Calculated properties

Cd6Te5Se(10-10) surface (space group No. 157), 20.8 Å film
functional: PBE
average nearest-neighbour interatomic distance: 2.782 Å
height difference between the highest and lowest nuclei in the film: 18.97 Å
shortest interatomic distance d_min: 2.673 Å

Ge2TiSiN4O2 (space group P1)
functional: SevenNet-0 (machine-learned potential)
atomic volume: 14.3 Å³/atom